## (2 1 1) ordered InAs0.25P0.75 surface (No. 121)
r2SCAN results
surface formation energy: 0.8 J/m2

## BiAl(BO3)2 (No. 5)
DD-RSH-CAM with spin-orbit coupling results
calculated Eg^dir − Eg (DD-RSH-CAM): 0.33 eV